Calculations on Mg2SSe (P3m1) with GW (G0W0 from PBE) yield a computed direct band gap of 4.468 eV.